Computed values

According to r²SCAN+U, NiGeO3 (R-3) has a shear modulus of 106 GPa and a Young's modulus of 273 GPa.

According to r2SCAN, Hf4BN3 (Pm-3m) has a formation energy of -1.67 eV per atom.